* S at the Σ5 (210)[001] symmetric tilt grain boundary in fcc Cu, one solute atom per 0.86 nm²: DFT (r2SCAN) (remark: this method missed its lab check) minimum segregation energy over all sites, relative to a substitutional site in bulk Cu (negative if bound) -1.16 eV